Calculated properties

## Zn$_{3}$Mg$_{3}$S$_{4}$Se$_{2}$ (Cm)
DFT-HSE06 results
calculated HOMO-LUMO energy gap ΔE$_{HL}$: 3.353 eV